DFT results

Within HSEsol, Ba2InVO6 in Fm-3m, cubic (on the lattice of Ba2InTaO6) is found to have a computed minimum direct band gap of 2.920 eV.
Within GW (G0W0 from LDA), rock salt SrS (+2.4% biaxial strain in the (001) plane) is found to have a computed minimum direct band gap of 4.619 eV. When unstrained SrS (NaCl structure, Fm-3m) is measured, the smallest direct gap is 4.83 eV (2 K, at X).
BaS in Fm-3m, cubic (on the lattice of SrS) was studied in GW (G0W0 from PBE), where its computed minimum direct band gap equals 2.766 eV. Measurements on unstrained BaS (phase not stated) find a smallest direct gap of 3.94 eV (2 K, at X).
layered alpha-LiAlO2 was studied in HSE06@PBE, where its computed minimum direct band gap equals 8.384 eV.